Computed values

AlN, vanadium-for-aluminum substitution, charge -1, spin 3/2, about C1 symmetry, nucleus: Al with 4 N at 1.85 to 1.91 Å, 3.03 Å from the atom with the most spin, mean of 2 alike | HSE06 (remark: the isotropic part lacks core polarization) | isotropic component of the aluminum-27 hyperfine interaction: 5.06 MHz | b(²⁷Al) = (A_∥ − A_iso)/2: 0.65 MHz